{"compound": "RhIn", "space_group": "P63/mmc", "system": "on the lattice of PdIn", "method": "DFT-LDA", "remark": "doubtful", "Fermi-surface average of v_F [10⁵ m/s]": 2.446}